Computed values

## ordered In0.5Al1.5O3 (space group #8)
GGA-PBEsol results
volume per atom: 10.0 Å3/atom

## ordered AgIn0.5Ga0.5S2 (space group #82), -0.8% uniaxial strain along [001]
PET-OMat-S (machine-learned potential) results
volume per atom: 23.6 Å3/atom

## CdMgAs2O7 (space group #5)
MACE-MPA-0 (machine-learned potential) results
volume per atom: 13.5 Å3/atom

## Pt2NbSc (space group #38)
GGA-PBEsol results
volume per atom: 16.8 Å3/atom